Computed values

4H-SiC (P63mc), interstitial Sn, in the lowest form on its migration path by r²SCAN (remark: a rival form or path lies close; not checked against measurements) → relaxation volume in charge state +2 with the Fermi level at the valence band maximum 21.2 Å^3, V_rel (q = +2, EF = CBM) 21.9 Å^3
(Ca, Hf)-codoped w-Al₀.₆₇Sc₀.₃₃N with Ca on 8.33% and Hf on 8.33% of cation sites, zero stress, one Al₂₄Sc₁₆Hf₄Ca₄N₄₈ special quasirandom structure (SQS) by HSE06 (remark: the same calculation in r2SCAN+rVV10 missed its lab check; functionals disagree widely) → kt² 33.1 %
AlN, Al on the N site, charge 0, spin 1, about C3v symmetry, nucleus: Al with 4 N at 1.87 to 1.90 Å, 4.88 Å from the atom with the most spin, mean of 6 alike by r2SCAN on HSE06 geometries (remark: the isotropic part lacks core polarization) → ²⁷Al isotropic hyperfine coupling constant 7.84 MHz, axial hyperfine coupling constant b of ²⁷Al with A∥ = a + 2b 0.84 MHz
O interstitial in a TiN(001)/amorphous Ta₂O₅/TiN(001) stack, in the electrode, 2.2 Å from interface 1, 8.6×10¹³ cm⁻² by LAK (remark: one site in one model; the defect moves or rebonds away from this site; the oxide holds a little charge at the Fermi level; only its sign was checked against measurements) → shift of the metal/oxide barrier for electrons (positive toward higher effective work function) -0.03 eV